DFT results

Cu2HgSiS3Se (space group No. 8), (010) facet, 7.8 Å thick layer; r2SCAN+D3(BJ); CBM depth below vacuum: 4.43 eV
CaMgSb (space group No. 139); HISS; density of states N(E) averaged over approximately E_F ± 0.2 eV: 0.155 states/eV per atom
MgCdZn2Se4 (space group No. 8), (010) facet, 6.2 Å thick layer; PET-OMat-S (machine-learned potential); γ_surf: 0.34 J m⁻²
Ti3SiO8 (space group No. 10), neutral Ti vacancy (site 1 of 2), 48 atoms per supercell, pure elements as reference; DFT (PBEsol) (remark: doubtful); ΔE_f: 14.20 eV